First-principles data

Q: What does PBEsol + non-self-consistent spin-orbit coupling on rescaled r2SCAN geometries give for a freestanding (112) thin film (t = 0.66 nm) of NbP (No. 109) (6 atomic layers, unlike faces with the top one Nb-terminated, with 3.4 Cl atoms/nm² adsorbed in an ordered layer on the top face, 300 K, current along [1-10]) (remark: not checked against measurements; functionals differ widely on its moments)?
A: The ballistic conductance per width (Fermi level shifted by -0.2 eV) is 1.43 G₀/nm, the ballistic conductance per width (Fermi level shifted by -0.1 eV) is 1.97 G₀/nm, the ballistic conductance per width (Fermi level shifted by +0.1 eV) is 3.80 G₀/nm and the ballistic conductance per width (Fermi level shifted by +0.2 eV) is 3.20 G₀/nm.

Task: estimate the PBEsol + non-self-consistent spin-orbit coupling on rescaled r2SCAN geometries result for a freestanding (100) thin film (t = 0.73 nm) of AlPt (No. 198) (6 atomic layers, both faces Al/Pt-terminated and cut 0.92 Å above the next Al/Pt layer, with 4.2 N atoms/nm² adsorbed in an ordered layer on the top face, 300 K, current along the less conductive in-plane <100> axis) (remark: not checked against measurements).
Answer: ballistic conductance per width 2.96 G₀/nm, ballistic conductance per cross-sectional area 0.315 ×10¹⁵ S/m², ratio to the bulk's ballistic conductance per area 1.59, ratio to the bulk's conductivity (at the same constant relaxation time) 1.07 and ratio to the clean film's ballistic conductance (along the same crystal direction) 0.723

Q: What does PBEsol + non-self-consistent spin-orbit coupling on rescaled r2SCAN geometries give for a freestanding (111) thin film (t = 0.71 nm) of Au (No. 225) (3 atomic layers, with 6.8 F atoms/nm² adsorbed in an ordered layer on the top face, 300 K, current along [10-1]) (remark: not checked against measurements)?
A: The ballistic conductance per width is 5.59 G₀/nm, the ballistic conductance per cross-sectional area is 0.613 ×10¹⁵ S/m², the ratio to the bulk's ballistic conductance per area is 0.669, the ratio to the bulk's conductivity (at the same constant relaxation time) is 0.463 and the ratio to the clean film's ballistic conductance (along the same crystal direction) is 0.612.

Q: What does RPBE on rescaled r2SCAN geometries give for a freestanding (110) thin film (t = 5.08 nm) of AlIr (No. 221) (24 atomic layers, 300 K, current along [001]) (remark: not checked against measurements)?
A: The ballistic conductance per width (Fermi level shifted by -0.2 eV) is 25.3 G₀/nm, the ballistic conductance per width (Fermi level shifted by -0.1 eV) is 25.2 G₀/nm, the ballistic conductance per width (Fermi level shifted by +0.1 eV) is 26.3 G₀/nm and the ballistic conductance per width (Fermi level shifted by +0.2 eV) is 35.6 G₀/nm.

Task: estimate the PBEsol + non-self-consistent spin-orbit coupling on rescaled r2SCAN geometries result for a free-standing 1.14 nm thick (001) film of TaP (I41md) (8 atomic layers, unlike faces with the top one Ta-terminated, with 9 O atoms/nm² adsorbed in an ordered layer on the top face, 300 K, current along the more conductive in-plane <100> axis) (remark: not checked against measurements).
Answer: ballistic conductance per width (Fermi level shifted by -0.2 eV) 6.17 G₀/nm, ballistic conductance per width (Fermi level shifted by -0.1 eV) 5.55 G₀/nm, ballistic conductance per width (Fermi level shifted by +0.1 eV) 3.90 G₀/nm and ballistic conductance per width (Fermi level shifted by +0.2 eV) 3.81 G₀/nm

Task: estimate the r2SCAN meta-GGA result for a free-standing 1.26 nm thick (100) film of Cu3Al (Pmmn) (with the a axis shorter than b, 6 atomic layers, 300 K, current along [001]) (remark: not checked against measurements).
Answer: ballistic conductance per width 14.4 G₀/nm, ballistic conductance per cross-sectional area 0.889 ×10¹⁵ S/m², ratio to the bulk's ballistic conductance per area 0.942 and ratio to the bulk's conductivity (at the same constant relaxation time) 0.837

Q: What does r2SCAN meta-GGA give for a free-standing 0.46 nm thick (111) film of Mo (Im-3m) (5 atomic layers, 300 K, current along [1-21]) (remark: not checked against measurements; very sensitive to the Fermi level)?
A: The ballistic conductance per width (Fermi level shifted by +0.1 eV) is 1.06 G₀/nm.

Task: estimate the PBEsol + non-self-consistent spin-orbit coupling on rescaled r2SCAN geometries result for a free-standing 0.63 nm thick (11-20) film of Pd2Al3 (P-3m1) (3 atomic layers, 300 K, current along [1-100]) (remark: not checked against measurements).
Answer: ballistic conductance per width (Fermi level shifted by -0.2 eV) 5.62 G₀/nm, ballistic conductance per width (Fermi level shifted by -0.1 eV) 5.52 G₀/nm, ballistic conductance per width (Fermi level shifted by +0.1 eV) 5.04 G₀/nm and ballistic conductance per width (Fermi level shifted by +0.2 eV) 4.60 G₀/nm

Q: What does PBEsol on rescaled r2SCAN geometries give for a free-standing 0.8 nm thick (100) film of CuAl2 (I4/mcm) (8 atomic layers, both faces Al-terminated and cut 1.09 Å above the next Al layer, with 3.5 O atoms/nm² adsorbed in an ordered layer on the top face, 300 K, current along [001]) (remark: not checked against measurements; partly reconstructed from the ideal cut)?
A: The ballistic conductance per width (Fermi level shifted by -0.2 eV) is 5.68 G₀/nm, the ballistic conductance per width (Fermi level shifted by -0.1 eV) is 4.70 G₀/nm, the ballistic conductance per width (Fermi level shifted by +0.1 eV) is 5.12 G₀/nm and the ballistic conductance per width (Fermi level shifted by +0.2 eV) is 4.94 G₀/nm.

Q: What does PBEsol + non-self-consistent spin-orbit coupling on rescaled r2SCAN geometries give for a freestanding (110) thin film (t = 1.18 nm) of HfSi2 (No. 63) (20 atomic layers, both faces Si-terminated and cut 0.38 Å above the next Si layer, 300 K, current along [1-10]) (remark: not checked against measurements)?
A: The ballistic conductance per width is 3.06 G₀/nm, the ballistic conductance per cross-sectional area is 0.202 ×10¹⁵ S/m², the ratio to the bulk's ballistic conductance per area is 0.797 and the ratio to the bulk's conductivity (at the same constant relaxation time) is 0.484.

Task: estimate the PBEsol on rescaled r2SCAN geometries result for a freestanding (010) thin film (t = 0.46 nm) of RhSi (No. 62) (3 atomic layers, 300 K, current along [001]) (remark: not checked against measurements; functionals differ widely on its moments).
Answer: ballistic conductance per width (Fermi level shifted by -0.2 eV) 3.81 G₀/nm, ballistic conductance per width (Fermi level shifted by -0.1 eV) 3.69 G₀/nm, ballistic conductance per width (Fermi level shifted by +0.1 eV) 3.78 G₀/nm and ballistic conductance per width (Fermi level shifted by +0.2 eV) 3.47 G₀/nm

Task: estimate the PBEsol on rescaled r2SCAN geometries result for a freestanding (0001) thin film (t = 1.08 nm) of Os (No. 194) (5 atomic layers, with 7.7 F atoms/nm² adsorbed in an ordered layer on the top face, 300 K, current along [11-20]) (remark: not checked against measurements).
Answer: ballistic conductance per width (Fermi level shifted by -0.2 eV) 15.3 G₀/nm, ballistic conductance per width (Fermi level shifted by -0.1 eV) 14.8 G₀/nm, ballistic conductance per width (Fermi level shifted by +0.1 eV) 16.7 G₀/nm and ballistic conductance per width (Fermi level shifted by +0.2 eV) 17.4 G₀/nm

Task: estimate the r2SCAN on rescaled PBEsol geometries result for a freestanding (110) thin film (t = 1.84 nm) of Co (No. 225) (15 atomic layers, 300 K, current along [1-10]) (remark: not checked against measurements; a lower magnetic state may have been missed).
Answer: ballistic conductance per width (Fermi level shifted by -0.2 eV) 29.8 G₀/nm, ballistic conductance per width (Fermi level shifted by -0.1 eV) 28.8 G₀/nm, ballistic conductance per width (Fermi level shifted by +0.1 eV) 28.4 G₀/nm and ballistic conductance per width (Fermi level shifted by +0.2 eV) 29.3 G₀/nm

Q: What does PBEsol + non-self-consistent spin-orbit coupling on rescaled r2SCAN geometries give for a freestanding (110) thin film (t = 0.62 nm) of OsSi (No. 221) (3 atomic layers, 300 K, current along [001]) (remark: not checked against measurements)?
A: The ballistic conductance per width is 8.44 G₀/nm, the ballistic conductance per cross-sectional area is 1.05 ×10¹⁵ S/m², the ratio to the bulk's ballistic conductance per area is 2.96 and the ratio to the bulk's conductivity (at the same constant relaxation time) is 1.48.

Q: What does RPBE on rescaled r2SCAN geometries give for a freestanding (112) thin film (t = 2.35 nm) of HfAl3 (No. 139) (D022 structure, 10 atomic layers, 300 K, current along [1-10]) (remark: not checked against measurements)?
A: The ballistic conductance per width (Fermi level shifted by -0.2 eV) is 9.01 G₀/nm, the ballistic conductance per width (Fermi level shifted by -0.1 eV) is 8.83 G₀/nm, the ballistic conductance per width (Fermi level shifted by +0.1 eV) is 7.50 G₀/nm and the ballistic conductance per width (Fermi level shifted by +0.2 eV) is 7.85 G₀/nm.

Q: What does PBEsol + non-self-consistent spin-orbit coupling on rescaled r2SCAN geometries give for a freestanding (10-10) thin film (t = 1.2 nm) of TaSi2 (No. 180) (17 atomic layers, both faces Si-terminated and cut 0.66 Å above the next Si layer, 300 K, current along [0001]) (remark: not checked against measurements)?
A: The ballistic conductance per width (Fermi level shifted by -0.2 eV) is 2.78 G₀/nm, the ballistic conductance per width (Fermi level shifted by -0.1 eV) is 4.11 G₀/nm, the ballistic conductance per width (Fermi level shifted by +0.1 eV) is 4.98 G₀/nm and the ballistic conductance per width (Fermi level shifted by +0.2 eV) is 4.45 G₀/nm.

Q: What does r2SCAN meta-GGA give for a free-standing 1.94 nm thick (001) film of Al3Zr (I4/mmm) (D023 structure, 13 atomic layers, both faces Al-terminated and cut 2.14 Å above the next Al/Zr layer, 300 K, current along [110]) (remark: not checked against measurements)?
A: The ballistic conductance per width (Fermi level shifted by -0.2 eV) is 9.88 G₀/nm, the ballistic conductance per width (Fermi level shifted by -0.1 eV) is 11.6 G₀/nm, the ballistic conductance per width (Fermi level shifted by +0.1 eV) is 13.2 G₀/nm and the ballistic conductance per width (Fermi level shifted by +0.2 eV) is 13.4 G₀/nm.

Q: What does r2SCAN meta-GGA give for a freestanding (100) thin film (t = 1.08 nm) of Al2Pt (No. 225) (7 atomic layers, both faces Al-terminated, 300 K, current along [011]) (remark: not checked against measurements)?
A: The ballistic conductance per width (Fermi level shifted by -0.2 eV) is 10.4 G₀/nm, the ballistic conductance per width (Fermi level shifted by -0.1 eV) is 10.5 G₀/nm, the ballistic conductance per width (Fermi level shifted by +0.1 eV) is 8.50 G₀/nm and the ballistic conductance per width (Fermi level shifted by +0.2 eV) is 8.89 G₀/nm.

Q: What does r2SCAN meta-GGA give for a freestanding (11-20) thin film (t = 0.65 nm) of MoP (No. 187) (4 atomic layers, with 5.6 F atoms/nm² adsorbed in an ordered layer on the top face, 300 K, current along [0001]) (remark: not checked against measurements; very sensitive to the Fermi level)?
A: The ballistic conductance per width (Fermi level shifted by -0.2 eV) is 7.12 G₀/nm, the ballistic conductance per width (Fermi level shifted by -0.1 eV) is 7.73 G₀/nm, the ballistic conductance per width (Fermi level shifted by +0.1 eV) is 4.10 G₀/nm and the ballistic conductance per width (Fermi level shifted by +0.2 eV) is 4.16 G₀/nm.

Q: What does RPBE on rescaled r2SCAN geometries give for a freestanding (010) thin film (t = 1.73 nm) of ZrSi2 (No. 63) (11 atomic layers, both faces Si-terminated and cut 2.14 Å above the next Zr layer, 300 K, current along [001]) (remark: not checked against measurements)?
A: The ballistic conductance per width is 12.4 G₀/nm, the ballistic conductance per cross-sectional area is 0.549 ×10¹⁵ S/m², the ratio to the bulk's ballistic conductance per area is 1.44 and the ratio to the bulk's conductivity (at the same constant relaxation time) is 1.21.

Q: What does r2SCAN meta-GGA give for a freestanding (001) thin film (t = 1.11 nm) of NiSi (No. 62) (16 atomic layers, both faces Si-terminated and cut 0.59 Å above the next Ni layer, with 5.9 F atoms/nm² adsorbed in an ordered layer on the top face, 300 K, current along [100]) (remark: not checked against measurements)?
A: The ballistic conductance per width is 6.76 G₀/nm, the ballistic conductance per cross-sectional area is 0.470 ×10¹⁵ S/m², the ratio to the bulk's ballistic conductance per area is 0.726, the ratio to the bulk's conductivity (at the same constant relaxation time) is 0.453 and the ratio to the clean film's ballistic conductance (along the same crystal direction) is 1.06.

Task: estimate the PBEsol on rescaled r2SCAN geometries result for a freestanding (110) thin film (t = 0.7 nm) of Nb (No. 229) (3 atomic layers, with 6.4 F atoms/nm² adsorbed in an ordered layer on the top face, 300 K, current along [001]) (remark: not checked against measurements).
Answer: ballistic conductance per width (Fermi level shifted by -0.2 eV) 12.7 G₀/nm, ballistic conductance per width (Fermi level shifted by -0.1 eV) 12.6 G₀/nm, ballistic conductance per width (Fermi level shifted by +0.1 eV) 11.8 G₀/nm and ballistic conductance per width (Fermi level shifted by +0.2 eV) 11.4 G₀/nm

Q: What does PBEsol + non-self-consistent spin-orbit coupling on rescaled r2SCAN geometries give for a freestanding (01-12) thin film (t = 1.48 nm) of Al3Pt2 (No. 164) (21 atomic layers, 300 K, current along [2-1-10]) (remark: not checked against measurements)?
A: The ballistic conductance per width is 9.47 G₀/nm, the ballistic conductance per cross-sectional area is 0.497 ×10¹⁵ S/m², the ratio to the bulk's ballistic conductance per area is 1.04 and the ratio to the bulk's conductivity (at the same constant relaxation time) is 0.664.

Task: estimate the RPBE on rescaled r2SCAN geometries result for a freestanding (111) thin film (t = 0.76 nm) of CoSi (No. 198) (12 atomic layers, unlike faces with the top one Co-terminated and cut 0.71 Å above the next Si layer, with 3 N atoms/nm² adsorbed in an ordered layer on the top face, 300 K, current along [1-21]) (remark: not checked against measurements; functionals differ widely on its moments).
Answer: ballistic conductance per width (Fermi level shifted by -0.2 eV) 1.57 G₀/nm, ballistic conductance per width (Fermi level shifted by -0.1 eV) 2.06 G₀/nm, ballistic conductance per width (Fermi level shifted by +0.1 eV) 2.68 G₀/nm and ballistic conductance per width (Fermi level shifted by +0.2 eV) 2.14 G₀/nm

Q: What does PBEsol on rescaled r2SCAN geometries give for a free-standing 1.09 nm thick (111) film of RuSi (Pm-3m) (13 atomic layers, both faces Si-terminated, 300 K, current along [10-1]) (remark: not checked against measurements)?
A: The ballistic conductance per width is 7.81 G₀/nm, the ballistic conductance per cross-sectional area is 0.554 ×10¹⁵ S/m², the ratio to the bulk's ballistic conductance per area is 1.23 and the ratio to the bulk's conductivity (at the same constant relaxation time) is 0.925.

Task: estimate the RPBE on rescaled r2SCAN geometries result for a freestanding (111) thin film (t = 0.87 nm) of TiSi2 (No. 70) (with a the shortest axis and c the longest, 14 atomic layers, both faces Si-terminated and cut 0.28 Å above the next Si layer, with 4.4 H atoms/nm² adsorbed in an ordered layer on the top face, 300 K, current along [1-10]) (remark: not checked against measurements).
Answer: ballistic conductance per width (Fermi level shifted by -0.2 eV) 3.98 G₀/nm, ballistic conductance per width (Fermi level shifted by -0.1 eV) 3.91 G₀/nm, ballistic conductance per width (Fermi level shifted by +0.1 eV) 3.38 G₀/nm and ballistic conductance per width (Fermi level shifted by +0.2 eV) 2.87 G₀/nm

Q: What does RPBE on rescaled r2SCAN geometries give for a freestanding (100) thin film (t = 0.64 nm) of W2N (No. 141) (3 atomic layers, 300 K, current along [010]) (remark: not checked against measurements)?
A: The ballistic conductance per width is 5.71 G₀/nm, the ballistic conductance per cross-sectional area is 0.681 ×10¹⁵ S/m², the ratio to the bulk's ballistic conductance per area is 0.771 and the ratio to the bulk's conductivity (at the same constant relaxation time) is 0.670.

Q: What does r2SCAN meta-GGA give for a freestanding (110) thin film (t = 0.44 nm) of Al3Os2 (No. 139) (2 atomic layers, 300 K, current along [1-1-1]) (remark: not checked against measurements)?
A: The ballistic conductance per width (Fermi level shifted by -0.2 eV) is 2.70 G₀/nm, the ballistic conductance per width (Fermi level shifted by -0.1 eV) is 2.79 G₀/nm, the ballistic conductance per width (Fermi level shifted by +0.1 eV) is 1.84 G₀/nm and the ballistic conductance per width (Fermi level shifted by +0.2 eV) is 1.55 G₀/nm.

Task: estimate the r2SCAN meta-GGA result for a free-standing 1.09 nm thick (111) film of Al2Sc (Fd-3m) (9 atomic layers, both faces Al-terminated and cut 1.64 Å above the next Sc layer, 300 K, current along [10-1]) (remark: not checked against measurements).
Answer: ballistic conductance per width 7.64 G₀/nm, ballistic conductance per cross-sectional area 0.543 ×10¹⁵ S/m², ratio to the bulk's ballistic conductance per area 0.997 and ratio to the bulk's conductivity (at the same constant relaxation time) 0.963

Task: estimate the PBEsol + non-self-consistent spin-orbit coupling on rescaled r2SCAN geometries result for a freestanding (100) thin film (t = 2.9 nm) of Al2Au (No. 225) (19 atomic layers, both faces Al-terminated, 300 K, current along [001]) (remark: not checked against measurements).
Answer: ballistic conductance per width (Fermi level shifted by -0.2 eV) 22.4 G₀/nm, ballistic conductance per width (Fermi level shifted by -0.1 eV) 21.9 G₀/nm, ballistic conductance per width (Fermi level shifted by +0.1 eV) 22.5 G₀/nm and ballistic conductance per width (Fermi level shifted by +0.2 eV) 21.2 G₀/nm

Task: estimate the RPBE on rescaled r2SCAN geometries result for a freestanding (111) thin film (t = 0.49 nm) of AlSc (No. 221) (5 atomic layers, both faces Al-terminated, 300 K, current along [1-21]) (remark: not checked against measurements; partly reconstructed from the ideal cut; functionals differ widely on its moments).
Answer: ballistic conductance per width 3.57 G₀/nm, ballistic conductance per cross-sectional area 0.561 ×10¹⁵ S/m², ratio to the bulk's ballistic conductance per area 1.46 and ratio to the bulk's conductivity (at the same constant relaxation time) 0.862

Task: estimate the RPBE on rescaled r2SCAN geometries result for a free-standing 0.64 nm thick (111) film of Nb3Al (Pm-3n) (9 atomic layers, both faces Al-terminated, 300 K, current along [1-21]) (remark: not checked against measurements).
Answer: ballistic conductance per width 3.40 G₀/nm, ballistic conductance per cross-sectional area 0.409 ×10¹⁵ S/m², ratio to the bulk's ballistic conductance per area 0.409 and ratio to the bulk's conductivity (at the same constant relaxation time) 0.336